Simulation summary

1T-VSe2, shear strain of +4.5% between the [1-100] and [11-20] directions
functional: r2SCAN+D3(BJ)+SOC
mean density of states in a window of roughly ±0.2 eV centred on E_F: 0.409 states/eV per atom
maximum atom-resolved spin moment: 1.352 Bohr magnetons
max. abs. orbital moment on a single atom: 0.025 Bohr magnetons

AcHgO6I (P312), -1.5% biaxial strain in the (0001) plane
functional: SCAN+rVV10
total energy per atom referenced to zero strain: 4.772 meV/atom
mean in-plane normal stress in the tension-positive convention: -3.221 GPa

AgAuI2 (C2/m, monoclinic)
functional: DFT (PBEsol)
G_VRH: 6.93 GPa
polycrystalline Young's modulus (Hill): 17.32 GPa
VRH Poisson's ratio: 0.250
isotropic aggregate V_P: 1.686 km s⁻¹
polycrystalline transverse sound velocity: 0.973 km s⁻¹

Sr4SbTe2Cl (I4/mmm, tetragonal), (100)-plane biaxial strain: +2.4%
functional: r2SCAN meta-GGA
lowest Γ-point phonon frequency excluding acoustic modes (imaginary reported as negative): -31.07 cm-1
⟨ε_∞⟩: 5.334
polarization-averaged long-wavelength refractive index: 2.310

La3Y3Al2C2 (Fmmm, orthorhombic)
functional: DFT (PBEsol)
theoretical energy gap: 0.00 eV

Pb2CdS3 (Immm, orthorhombic)
functional: AM05
atomic volume: 23.8 Å³ per atom

K2SrSiO4 (I-42m)
functional: HSE06 hybrid DFT
mass per unit volume: 3.147 g/cm^3
average nearest-neighbor distance ⟨d_NN⟩: 1.995 angstrom
a: 6.598 angstrom
unit-cell parameter c: 6.253 angstrom
average K-site bond length (4 nearest neighbors): 2.607 angstrom

HgZnSTe (I212121)
functional: r2SCAN meta-GGA
electron effective mass: 0.07 m_0

BeMgZn2S4 (P-42m, tetragonal)
functional: DFT-LDA
incompressibility: 82 GPa

Ag2Pb2Se3 (C2/m, monoclinic)
functional: PET-OMat-S (machine-learned potential)
G_VRH: 11.26 GPa
polycrystalline Young's modulus (Hill): 29.32 GPa
VRH Poisson's ratio: 0.302
isotropic aggregate V_P: 2.365 km s⁻¹
polycrystalline transverse sound velocity: 1.259 km s⁻¹
θ_D^el: 136.4 K

BaHOCl (P6_3mc, hexagonal)
functional: r2SCAN meta-GGA
lowest Γ-point phonon frequency excluding acoustic modes (imaginary reported as negative): 29.83 cm-1
⟨ε_∞⟩: 2.652
polarization-averaged long-wavelength refractive index: 1.628
refractive index difference n_e − n_o: -0.022

InGa4N4Sb (R3m)
functional: r2SCAN+rVV10
theoretical energy gap: 0.00 eV

ordered Ba0.5Ca1.5La (P4/mmm, tetragonal)
functional: HSE06 hybrid DFT
theoretical energy gap: 0.00 eV

Fr3HBrCl (C2/m, monoclinic)
functional: DFT (PBEsol)
atomic volume: 41.9 Å³ per atom

LaInS3 (Pnma, orthorhombic)
functional: PET-OMat-S (machine-learned potential)
G_VRH: 22.90 GPa
polycrystalline Young's modulus (Hill): 61.15 GPa
Γ-point frequency of the computational cell's topmost phonon branch: 304.3 cm-1
VRH Poisson's ratio: 0.335
isotropic aggregate V_P: 4.362 km s⁻¹
polycrystalline transverse sound velocity: 2.171 km s⁻¹

Co2Pt2NiAl (P4mm, tetragonal)
functional: MACE-MPA-0 (machine-learned potential)
atomic volume: 13.0 Å³ per atom